Ir3Ge7 in Im-3m (-1% uniaxial strain along [001]) was studied in PET-MAD-S 1.6 (machine-learned potential), where its energy relative to the unstrained cell equals 0.931 meV/atom and its uniaxial stress, positive in tension equals -1.897 GPa.
orthorhombic AgInCuSn in Pmn21 (+1.2% shear strain between [100] and [010]) was studied in CHGNet 0.3.0 (machine-learned potential) (remark: doubtful: it relaxed to a cell whose proportions differ from the given one's by over 8%), where its energy relative to the unstrained cell equals 0.030 meV/atom and its shear stress equals 0.054 GPa.
CdPbSSe in R3m (+1.6% biaxial strain in the (0001) plane, other dimensions held) was studied in DFT-PBEsol, where its energy relative to the unstrained cell equals 5.102 meV/atom and its mean in-plane stress, positive in tension equals 2.240 GPa.
Within PET-OMat-S (machine-learned potential), zinc-blende ZnS in F-43m (+1.5% biaxial strain in the (110) plane) is found to have an energy relative to the unstrained cell of 3.855 meV/atom and a mean in-plane stress, positive in tension of 2.011 GPa.
rhombohedral sodium niobate in R3m (+0.75% biaxial strain in the (0001) plane) was studied in PBE+D3(BJ)-ATM+SOC, where its energy relative to the unstrained cell equals 1.158 meV/atom and its mean in-plane stress, positive in tension equals 1.942 GPa.
TaV2MoO6 in R3 (+0.5% uniaxial strain along [0001]) was studied in CHGNet 0.3.0 (machine-learned potential) (remark: doubtful: it relaxed to a cell whose proportions differ from the given one's by over 8%), where its energy relative to the unstrained cell equals 0.078 meV/atom and its uniaxial stress, positive in tension equals 0.346 GPa.
orthorhombic Mg3PAs in Pmm2 (+1.5% biaxial strain in the (010) plane) was studied in DFT (LDA), where its energy relative to the unstrained cell equals 3.367 meV/atom and its mean in-plane stress, positive in tension equals 1.557 GPa.
rock-salt indium arsenide in Fm-3m (+1.6% biaxial strain in the (111) plane) was studied in GFN1-xTB (tight binding), where its energy relative to the unstrained cell equals -1.100 meV/atom and its mean in-plane stress, positive in tension equals -0.080 GPa.
Within GFN1-xTB (tight binding), WS2 in P63/mmc (+1.2% biaxial strain in the (0001) plane) is found to have an energy relative to the unstrained cell of 3.564 meV/atom and a mean in-plane stress, positive in tension of 2.731 GPa.
Within DFT (LDA), a sheet of InBiPBr (+1% biaxial strain in its plane) is found to have an energy relative to the unstrained cell of 1.389 meV/atom and a mean in-plane stress, positive in tension of 0.645 N/m.
Within optB88-vdW, tetragonal hafnium oxide (+1% biaxial strain in the (001) plane) is found to have an energy relative to the unstrained cell of 3.809 meV/atom and a mean in-plane stress, positive in tension of 5.633 GPa.
Within r2SCAN0, ScSnGeSbSe5 in P3m1 (+1% biaxial strain in the (0001) plane) (remark: doubtful: it includes the strain energy of another functional's geometry) is found to have an energy relative to the unstrained cell of 6.820 meV/atom.
cristobalite-type BPO4 in I-4 (-1% biaxial strain in the (001) plane) was studied in DFT-PBE, where its energy relative to the unstrained cell equals 0.924 meV/atom and its mean in-plane stress, positive in tension equals -0.878 GPa.
Within MACE-MPA-0 (machine-learned potential), ZnTe in P6422 (+0.75% biaxial strain in the (0001) plane) is found to have an energy relative to the unstrained cell of 0.605 meV/atom and a mean in-plane stress, positive in tension of 0.484 GPa.
wurtzite copper(I) chloride in P63mc (+1% biaxial strain in the (0001) plane) was studied in SevenNet-l3i5 (machine-learned potential), where its energy relative to the unstrained cell equals 0.790 meV/atom and its mean in-plane stress, positive in tension equals 0.652 GPa.
Within PET-OMat-S (machine-learned potential), tetragonal ordered CuIn0.5Al0.5Se2 in I-4 (+3% uniaxial strain along [100]) is found to have an energy relative to the unstrained cell of 2.748 meV/atom and a uniaxial stress, positive in tension of 1.275 GPa.
Within PET-OMat-S (machine-learned potential), Ga2Al2As3Bi in Pm (+1.5% biaxial strain in the (001) plane) is found to have an energy relative to the unstrained cell of 4.279 meV/atom and a mean in-plane stress, positive in tension of 1.731 GPa.
stannite Cu2HgSnSe4 in I-42m (+3% uniaxial strain along [001]) was studied in DFT-PBEsol, where its energy relative to the unstrained cell equals 2.207 meV/atom.
hexagonal Ta2NbV3N6 in P-6 (+3% biaxial strain in the (0001) plane, other dimensions held) was studied in DFT-PBEsol, where its energy relative to the unstrained cell equals 40.78 meV/atom and its mean in-plane stress, positive in tension equals 20.09 GPa.
TiTaSi4 in Amm2 (+1% uniaxial strain along [010], other dimensions held) was studied in MACE-MPA-0 (machine-learned potential), where its energy relative to the unstrained cell equals 1.334 meV/atom and its uniaxial stress, positive in tension equals 2.930 GPa.
orthorhombic MnFe2Co2 in Fmmm (+2.25% biaxial strain in the (001) plane, other dimensions held) was studied in DFT-PBEsol (remark: doubtful), where its energy relative to the unstrained cell equals 14.29 meV/atom.
orthorhombic silica in C2221 (-3% biaxial strain in the (100) plane) was studied in Vashishta (force field), where its energy relative to the unstrained cell equals 5.991 meV/atom and its mean in-plane stress, positive in tension equals -2.329 GPa.
A nanosheet of La2GeBr2 (+1.6% biaxial strain in its plane) was studied in DFT-r2SCAN, where its energy relative to the unstrained cell equals 3.982 meV/atom and its mean in-plane stress, positive in tension equals 1.208 N/m.
Within DFT (LDA), a nanosheet of cadmium chloride (+1.6% biaxial strain in its plane) is found to have an energy relative to the unstrained cell of 1.777 meV/atom and a mean in-plane stress, positive in tension of 0.680 N/m.